First-principles data

DFT-r2SCAN gives tetragonal AsCsIr in P4/nmm a Drude plasma frequency calculated with r2SCAN of 2.89 eV, an electrical resistivity of a square nanowire 8 nm wide at 300 K (r2SCAN) of 48.1 micro-ohm cm, a r2SCAN electron-phonon resistivity at 77 K in the Ziman approximation of 6.80 micro-ohm cm, a phonon-limited (1/ρ)(dρ/dT) at T = 300 K from r2SCAN of 0.35 % per K, a r2SCAN Drude scattering time τ at 300 K of 16.5 fs and a resistivity anisotropy ρ_max/ρ_min (r2SCAN) of 7.65.

r2SCAN+D4 predicts that SbOBr in P21/m has a position of the highest-frequency Sb-121 NQR line of 125.3 MHz.

DD-RSH-CAM with spin-orbit coupling gives tetragonal Cl5Rb3Tl2 in P4/mmm a computed bandgap difference (lowest direct − fundamental, DD-RSH-CAM) of 0.26 eV.

DFT-r2SCAN predicts that tetragonal As4Cd2GeSi in I-4 has a r2SCAN electronic dielectric constant of 12.65.

DFT-r2SCAN predicts that Na3LiW2O8 in P1 has a crystal density of 5.49 g/cm^3, an energy relative to the most stable decomposition products of 37 meV atom⁻¹ and an E_coh per atom of 5.43 eV per atom.

DFT-r2SCAN gives Li3Cu3N2 in R32 a ΔE_f of -0.26 eV per atom.

DFT-r2SCAN gives LiSrHg2 in Fm-3m a cell volume per atom of 26.2 Å³ per atom.

phonons alone in PBEsol, at 300 K gives CsTi2Sb2H in P4/mmm an electron mean free path λ (300 K) of 7.3 nm.